Computed values

revPBE predicts that Al3InGa4Sb8 [P1] (remark: doubtful: it includes the strain energy of another functional's geometry) has a formation energy referenced to the Cm phases of InGaSb₂ and AlGaSb₂ of 2.953 meV per atom.